Computed values

## transition state for protolytic cleavage in the gas-phase reaction of AlH(CH3)2 and CH3C(O)OH to form AlH(CH3C(O)O)(CH3) plus CH4, via the spin-singlet route
ωB97X-D3(BJ) results
magnitude of the imaginary vibrational frequency: 1028 cm⁻¹
net Hirshfeld charge on the first reactant moiety: -0.06 e

## transition state of the gas-phase protolysis Pt(MeCp)(CH3)3 + CH3C(O)OH → Pt(CH3C(O)O)(MeCp)(CH3)2 + CH4, via the spin-singlet route
ωB97X-D3(BJ) results
magnitude of the imaginary vibrational frequency: 1356 cm⁻¹
net Hirshfeld charge on the first reactant moiety: 0.12 e

## the third transition state in the aqueous cleavage of the Ga-Sb bond of GaCl2(H2O)-SbH2 (a cluster model of GaSb) by HCl, 3 further explicit waters, etchant at 1 mol/L, its parts already together, a path on which the metal first binds the new group; at this point: Ga-Sb breaks
B3LYP-D4/C-PCM results
remark: the vibrations don't confirm a saddle
magnitude of the imaginary vibrational frequency: 29 cm⁻¹

## SiH(OCH3)3 + SiH4 → SiH2(OCH3)2 + SiH3OCH3 ligand-exchange transition state in the gas phase, via the spin-singlet route
ωB97X-D3(BJ) results
magnitude of the imaginary vibrational frequency: 164 cm⁻¹
Si-Si bond length, additional bond between the reaction partners: 2.84 Å
bond order from Mayer analysis of the extra Si···Si contact between the two reacting species: 0.14
net Hirshfeld charge on the first reactant moiety: 0.10 e

## transition state for gas-phase oxidative addition of CH3CH2I to IrCl(CO)3 to give Ir(C2H5)ClI(CO)3, via the spin-singlet route
ωB97X-D3(BJ) results
magnitude of the imaginary vibrational frequency: 482 cm⁻¹
net Hirshfeld charge on the first reactant moiety: -0.08 e

## the transition state of the gas-phase insertion CrO2Cl2 + SiF2 → CrO2(SiClF2)Cl, singlet path
ωB97X-D3(BJ) results
magnitude of the imaginary vibrational frequency: 123 cm⁻¹
net Hirshfeld charge on the first reactant moiety: 0.06 e

## transition state of the gas-phase reaction Ru(C2H5)Cp(CO)2 + Si(NH2)(OSiH3)3 → Ru(NHSi(OSiH3)3)Cp(CO)2 + C2H6, singlet path, step 3 of 3; second reactant: a molecular model of an amino group on oxide; surface modeled: silicon oxynitride
ωB97X-D3(BJ) results
magnitude of the imaginary vibrational frequency: 231 cm⁻¹
d(C–N) of the additional bond between the reactants: 1.76 Å
C-N Mayer bond order (extra bond between the reactants): 0.30
net Hirshfeld charge on the first reactant moiety: 0.12 e

## transition state of the gas-phase protolysis MoHCp2F + HF → MoCp2F2 + H2, via the spin-singlet route
ωB97X-D3(BJ) results
magnitude of the imaginary vibrational frequency: 666 cm⁻¹
d(Mo–H) of the additional bond between the reactants: 2.31 Å
Mo-H Mayer bond order (extra bond between the reactants): 0.16
net Hirshfeld charge on the first reactant moiety: 0.49 e

## transition state of the gas-phase oxidative addition Rh(Me-amd)(CO)2 + CH4 → RhH(Me-amd)(CH3)(CO)2, singlet path; Me-amd: N,N'-dimethylacetamidinate
ωB97X-D3(BJ) results
magnitude of the imaginary vibrational frequency: 995 cm⁻¹
net Hirshfeld charge on the first reactant moiety: 0.07 e

## transition state of the gas-phase protolysis MoCp2Cl2 + HI → MoCpCl2I + CpH, on the triplet potential energy surface, elementary step 1 of 2
ωB97X-D3(BJ) results
magnitude of the imaginary vibrational frequency: 1086 cm⁻¹
net Hirshfeld charge on the first reactant moiety: 0.27 e
fragment spin population of reactant 1: 1.89

## first TS on the Sc–O cleavage pathway for attack of HF together with H3O⁺ on the Sc2O3 model cluster Sc(OH)2(H2O)-OSc(OH)2(H2O) in water, 3 further explicit waters, etchant at 1 mol/L, its parts already together, a path on which the metal first binds the new group; at this point: Sc-F forms
B3LYP-D4/C-PCM results
magnitude of the imaginary vibrational frequency: 92 cm⁻¹
angle between the forming bond and the leaving-group bond: 86 degrees

## gas-phase abstraction TS for IrH(CO)4 + O → Ir(CO)4 + OH, on the triplet surface
ωB97X-D3(BJ) results
magnitude of the imaginary vibrational frequency: 155 cm⁻¹
net Hirshfeld charge on the first reactant moiety: 0.06 e
fragment spin population of reactant 1: 0.20

## the first transition state in the aqueous cleavage of the In-N bond of In(OH)2(H2O)-NHIn(OH)2(H2O) (a cluster model of InN) by H3PO4, 3 further explicit waters, etchant at 1 mol/L, a path on which the metal first binds the new group; at this point: In-O forms
B3LYP-D4/C-PCM results
magnitude of the imaginary vibrational frequency: 71 cm⁻¹
forming In–O bond distance: 2.813 Å
angle between the forming bond and the leaving-group bond: 79 degrees

## transition state of the gas-phase ligand exchange Ru(CH2CHCH2)2(cod) + SiH3N(CH3)2 → Ru(CH2CHCH2)(N(CH3)2)(cod) + SiH3CH2CHCH2, singlet path; cod: 1,5-cyclooctadiene
ωB97X-D3(BJ) results
magnitude of the imaginary vibrational frequency: 169 cm⁻¹
net Hirshfeld charge on the first reactant moiety: 0.17 e

## transition state of the gas-phase ligand exchange AlF3 + Si(CH3)3(N(CH3)2) → Al(N(CH3)2)F2 + SiF(CH3)3, via the spin-singlet route
ωB97X-D3(BJ) results
magnitude of the imaginary vibrational frequency: 134 cm⁻¹
net Hirshfeld charge on the first reactant moiety: -0.15 e

## TaH3Br2 + SiH4 → TaH4Br + SiH3Br ligand-exchange transition state in the gas phase, via the spin-singlet route
ωB97X-D3(BJ) results
magnitude of the imaginary vibrational frequency: 241 cm⁻¹
d(Ta–Si) of the additional bond between the reactants: 2.66 Å
Ta-Si Mayer bond order (extra bond between the reactants): 0.42
d(Ta–H) of the additional bond between the reactants: 2.08 Å
Ta-H Mayer bond order (extra bond between the reactants): 0.21
net Hirshfeld charge on the first reactant moiety: -0.14 e

## the transition state of the gas-phase abstraction Ir(EtCp)(CO)2 + CH3 → Ir(cyclo[C(CH2CH2)CHCHCHCH])(CO)2 + CH4, doublet path
ωB97X-D3(BJ) results
magnitude of the imaginary vibrational frequency: 1850 cm⁻¹
net Hirshfeld charge on the first reactant moiety: 0.03 e
fragment spin population of reactant 1: 0.50

## activated complex in the gas-phase protolytic reaction between TaCl5 and CH3CH2OH that yields Ta(CH3CH2O)Cl4 and HCl, via the spin-singlet route
ωB97X-D3(BJ) results
magnitude of the imaginary vibrational frequency: 687 cm⁻¹
net Hirshfeld charge on the first reactant moiety: -0.06 e

## activated complex in the gas-phase protolytic reaction between GeH2Cl2 and H2 that yields GeH3Cl and HCl, via the spin-singlet route
ωB97X-D3(BJ) results
magnitude of the imaginary vibrational frequency: 873 cm⁻¹
d(Ge–H) of the additional bond between the reactants: 1.88 Å
Ge-H Mayer bond order (extra bond between the reactants): 0.20
net Hirshfeld charge on the first reactant moiety: -0.11 e

## transition state of the gas-phase oxidative addition Ir(acac)(CO)2 + GeH4 → IrH(GeH3)(acac)(CO)2, singlet path; acac: acetylacetonate
ωB97X-D3(BJ) results
magnitude of the imaginary vibrational frequency: 177 cm⁻¹
net Hirshfeld charge on the first reactant moiety: -0.02 e

## activated complex in the gas-phase protolytic reaction between RuCl2(CO)3 and HCOOH that yields Ru(HCOO)Cl(CO)3 and HCl, via the spin-singlet route
ωB97X-D3(BJ) results
magnitude of the imaginary vibrational frequency: 333 cm⁻¹
net Hirshfeld charge on the first reactant moiety: 0.16 e

## transition state of the gas-phase reaction Ru(C2H5)Cp(CO)2 + Si(OH)3(Si(OH)3) → Ru(Si(OH)3)(C2H5)(CO)2 + Si(OH)3(cyclo[CHCHCHCHCH]), singlet path, step 2 of 2; second reactant: a molecular model of an oxygen vacancy, which is an Si-Si bond; surface modeled: silica
ωB97X-D3(BJ) results
magnitude of the imaginary vibrational frequency: 120 cm⁻¹
d(Ru–Si) of the additional bond between the reactants: 2.74 Å
Ru-Si Mayer bond order (extra bond between the reactants): 0.31
net Hirshfeld charge on the first reactant moiety: 0.16 e

## SiHCl3 + SiH4 → SiH2Cl2 + SiH3Cl ligand-exchange transition state in the gas phase, via the spin-singlet route
ωB97X-D3(BJ) results
magnitude of the imaginary vibrational frequency: 285 cm⁻¹
Si-Si bond length, additional bond between the reaction partners: 2.91 Å
bond order from Mayer analysis of the extra Si···Si contact between the two reacting species: 0.20
net Hirshfeld charge on the first reactant moiety: -0.11 e

## transition state of the gas-phase abstraction Al(N(CH3)2)3 + NH2 → Al(CH3NCH2)(N(CH3)2)2 + NH3, S = 1/2 pathway
ωB97X-D3(BJ) results
magnitude of the imaginary vibrational frequency: 1116 cm⁻¹
d(Al–N) of the additional bond between the reactants: 1.93 Å
Al-N Mayer bond order (extra bond between the reactants): 0.83
net Hirshfeld charge on the first reactant moiety: 0.08 e
fragment spin population of reactant 1: 0.88

## activated complex in the gas-phase protolytic reaction between B(CH3)3 and CH3SH that yields B(CH3)2(SCH3) and CH4, via the spin-singlet route
ωB97X-D3(BJ) results
magnitude of the imaginary vibrational frequency: 1078 cm⁻¹
d(B–H) of the additional bond between the reactants: 1.40 Å
B-H Mayer bond order (extra bond between the reactants): 0.20
net Hirshfeld charge on the first reactant moiety: -0.10 e

## transition state of the gas-phase protolysis Mo(CH2CHCH2)Cp(CO)2 + HN(CH3)2 → Mo(N(CH3)2)Cp(CO)2 + CH3CHCH2, via the spin-singlet route
ωB97X-D3(BJ) results
magnitude of the imaginary vibrational frequency: 1065 cm⁻¹
net Hirshfeld charge on the first reactant moiety: 0.03 e

## Si(CH3)4 + GeH4 → SiH(CH3)3 + GeH3CH3 ligand-exchange transition state in the gas phase, via the spin-singlet route
ωB97X-D3(BJ) results
magnitude of the imaginary vibrational frequency: 444 cm⁻¹
d(Si–Ge) of the additional bond between the reactants: 2.72 Å
Si-Ge Mayer bond order (extra bond between the reactants): 0.32
net Hirshfeld charge on the first reactant moiety: -0.07 e

## transition state of the gas-phase protolysis Sc(MeCp)3 + N2H4 → Sc(NH2NH)(MeCp)2 + MeCpH, singlet path; MeCpH: 1-methylcyclopentadiene
ωB97X-D3(BJ) results
magnitude of the imaginary vibrational frequency: 1326 cm⁻¹
net Hirshfeld charge on the first reactant moiety: -0.10 e

## first transition state in the aqueous cleavage of the Ti-N bond of Ti(OH)3-NHTi(OH)3 (a cluster model of the oxidised surface of a nitride of Ti) by HF2⁻, 3 further explicit waters, etchant at 1 mol/L, a path on which the metal first binds the new group; at this point: Ti-F forms
B3LYP-D4/C-PCM results
magnitude of the imaginary vibrational frequency: 157 cm⁻¹
forming Ti–F bond distance: 2.390 Å
angle between the forming bond and the leaving-group bond: 97 degrees

## the transition state of the gas-phase ligand exchange Ru(CH3)Cp(CO)2 + SiH3N(CH3)2 → Ru(N(CH3)2)Cp(CO)2 + SiH3CH3, singlet path
ωB97X-D3(BJ) results
magnitude of the imaginary vibrational frequency: 340 cm⁻¹
net Hirshfeld charge on the first reactant moiety: 0.09 e

## transition state of the gas-phase protolysis Ir(CH2CHCHCH2)Cp + HCl → Ir(CH2CHCHCH2)Cl + CpH, via the spin-singlet route
ωB97X-D3(BJ) results
magnitude of the imaginary vibrational frequency: 282 cm⁻¹
net Hirshfeld charge on the first reactant moiety: -0.02 e

## transition state of the gas-phase protolysis WH2Cp2 + CH3SH → WH2(CH3S)Cp + CpH, via the spin-singlet route
ωB97X-D3(BJ) results
magnitude of the imaginary vibrational frequency: 1289 cm⁻¹
net Hirshfeld charge on the first reactant moiety: -0.03 e